Computed values

Within hybrid DFT (HSE06), SnRb2TeO6 (space group R3, rhombohedral) (on the lattice of K2SnTeO6) is found to have a computed band gap of 4.5 eV.